* reconstructed a-HfO2 surface with F, recoil ejection of HfF from the surface, kick away from the surface along its normal, on HfF as a whole, 2 Hf-O and 3 Hf-F anchoring bonds, Hf 1.90 Å below the topmost atom, 1.19 nm² cell, 0 K: DFT (r2SCAN) (remark: a learned potential made the glass) mean length of its Hf-O bonds to the surface before the kick 2.02 Å, mean length of its Hf-F bonds to the surface before the kick 2.13 Å, length of the group's internal Hf-F bond before the kick 1.90 Å, summed Bader atomic charges of the moiety before the momentum kick 2.03 e, QTAIM charge of the kicked Hf atom prior to the kick 2.71 e, average QTAIM charge of the F atoms directly bonded to it before the impulse -0.74 e